When a (100) film of Ga2 Ta3 (thickness ≈ 10 Å, B substituted for the outermost Ga) is calculated with GGA-PBEsol, the density of states within about 0.2 eV of the Fermi energy is 0.690 states/eV per atom.

When the (112̄0) tr3-calcium disilicide surface (slab thickness = 7.6 Å) is calculated with GGA-PBEsol, the density of states within about 0.2 eV of the Fermi energy is 0.559 states/eV per atom.

When Co1 Hf1 Ni1 Si2 (P4/nmm, no. 129) is calculated with r²SCAN+rVV10, the density of states within about 0.2 eV of the Fermi energy is 0.477 states/eV per atom.

When the (110) Cu1 Ge1 Li2 surface (F4̄3m, no. 216) (slab thickness = 8.5 Å) is calculated with GGA-PBE, the density of states within about 0.2 eV of the Fermi energy is 0.385 states/eV per atom.

When the (010) surface of WSiGe (Cmmm) (11.9 Å film) is calculated with GGA-PBE, the density of states within about 0.2 eV of the Fermi energy is 0.433 states/eV per atom.

We ran LDA (VWN) on a (110) slab of NiO (nickel(II) oxide) (Fm3̄m, no. 225) (slab thickness = 8.6 Å) (remark: doubtful) and found that its density of states within about 0.2 eV of the Fermi energy is 0.775 states/eV per atom.

When the (010) surface of RhPtO4 (Cmmm) (9.6 Å film) is calculated with GGA-PBE, the density of states within about 0.2 eV of the Fermi energy is 0.580 states/eV per atom.

We ran GGA-PBEsol on a (111) film of Cu (copper) (thickness ≈ 10 Å, Au substituted for the outermost Cu) and found that its density of states within about 0.2 eV of the Fermi energy is 0.290 states/eV per atom.

When orthorhombic palladium monosilicide is calculated with revPBE, the density of states within about 0.2 eV of the Fermi energy is 0.238 states/eV per atom.

We ran rSCAN on the (010) C1 Si3 Sn2 surface (Imm2, no. 44) (slab thickness = 5.9 Å) and found that its density of states within about 0.2 eV of the Fermi energy is 0.716 states/eV per atom.

We ran GGA-PBE on Au1 Co1 Cu1 Pt1 (Pmm2, no. 25) and found that its density of states within about 0.2 eV of the Fermi energy is 0.905 states/eV per atom, its Fermi-surface average of vF is 2.840 10⁵ m/s, its spin polarization near EF is -69.76 % and its maximum spin magnetic moment on a single atom is 1.972 μ_B.

We ran GGA-PBE on Ag1 Ti2 (I4/mmm, no. 139) and found that its density of states within about 0.2 eV of the Fermi energy is 0.731 states/eV per atom and its Fermi-surface average of vF is 3.274 10⁵ m/s.

When the (100) surface of Ag2NiSn (P4/nmm) (4.2 Å film) is calculated with GGA-PBEsol (remark: doubtful), the density of states within about 0.2 eV of the Fermi energy is 0.714 states/eV per atom.

When the (110) Al4 Cu1 Pt1 surface (Cmme, no. 67) (slab thickness = 8.9 Å) is calculated with GGA-PBEsol, the density of states within about 0.2 eV of the Fermi energy is 0.415 states/eV per atom.

We ran GGA-PBEsol on the (111) surface of CoAl3 (Pm-3m) (6.5 Å film) and found that its density of states within about 0.2 eV of the Fermi energy is 0.660 states/eV per atom.

When the (110) rock-salt titanium nitride surface (Fm3̄m, no. 225) (slab thickness = 10.3 Å) is calculated with GGA-PBEsol, the density of states within about 0.2 eV of the Fermi energy is 0.438 states/eV per atom.

When a (001) film of In (indium) (thickness ≈ 12 Å, Ti substituted for the outermost In) is calculated with GGA-PBE (remark: doubtful), the density of states within about 0.2 eV of the Fermi energy is 1.196 states/eV per atom and the maximum spin magnetic moment on a single atom is 0.817 μ_B.

We ran GGA-PBE on the (101̄0) 1T-palladium ditelluride surface (slab thickness = 14.2 Å) and found that its density of states within about 0.2 eV of the Fermi energy is 0.376 states/eV per atom.

We ran GGA-PBEsol on the (101̄0) Pb5 Sb1 surface (R32, no. 155) (slab thickness = 5.2 Å) (remark: doubtful) and found that its density of states within about 0.2 eV of the Fermi energy is 0.482 states/eV per atom.

When Bi2 Sn1 Zn1 (R3m, no. 160) is calculated with r2SCAN meta-GGA, the density of states within about 0.2 eV of the Fermi energy is 0.125 states/eV per atom.

We ran GGA-PBEsol on a (001) film of Mo1 W1 (around 13 Å thick, {110} surface in the parent cubic setting) (remark: doubtful: the average over energy may be far from the value at the Fermi level itself, and can even change the other way) and found that its density of states within about 0.2 eV of the Fermi energy is 0.670 states/eV per atom.

We ran GGA-PBEsol on a (10-10) film of Al1 Sc2 (thickness ≈ 13 Å, Mg substituted for the outermost Sc) and found that its density of states within about 0.2 eV of the Fermi energy is 1.054 states/eV per atom.

When the (101) surface of ThCr2Si2-type SrCo2P2 (I4/mmm) (10.6 Å film) is calculated with GGA-PBEsol, the density of states within about 0.2 eV of the Fermi energy is 0.636 states/eV per atom.

We ran GGA-PBEsol on the (110) bcc molybdenum surface (slab thickness = 8.9 Å) and found that its density of states within about 0.2 eV of the Fermi energy is 0.972 states/eV per atom.

We ran AM05 on the (001) C3 Ta2 Zr1 surface (Immm, no. 71) (slab thickness = 19.3 Å) and found that its density of states within about 0.2 eV of the Fermi energy is 0.297 states/eV per atom.

When the (001) surface of TiCu2 (Cmcm) (10.9 Å film) is calculated with r²SCAN+rVV10, the density of states within about 0.2 eV of the Fermi energy is 0.631 states/eV per atom.

We ran GGA-PBE on the (110) C3 Nb1 Ta1 Ti1 surface (I4mm, no. 107) (slab thickness = 4.4 Å) and found that its density of states within about 0.2 eV of the Fermi energy is 0.407 states/eV per atom.

When NaBi (P4/mmm) is calculated with r2SCAN meta-GGA, the density of states within about 0.2 eV of the Fermi energy is 0.339 states/eV per atom and the Fermi-surface average of vF is 11.37 10⁵ m/s.

We ran GGA-PBEsol on the (001) surface of AuGa (Pnma) (9.5 Å film) and found that its density of states within about 0.2 eV of the Fermi energy is 0.358 states/eV per atom.

When the (010) Hf1 N2 Ti1 surface (C2/m, no. 12) (slab thickness = 6.1 Å) is calculated with DFT-LDA, the density of states within about 0.2 eV of the Fermi energy is 0.451 states/eV per atom.

When S4 Se2 Sn2 Ti1 (C2/m, no. 12) is calculated with PBE+D3(BJ), the density of states within about 0.2 eV of the Fermi energy is 0.194 states/eV per atom.

When a (10-10) film of TaN (about 8 Å thick, with Nb for the outermost Ta) is calculated with GGA-PBE, the density of states within about 0.2 eV of the Fermi energy is 0.460 states/eV per atom.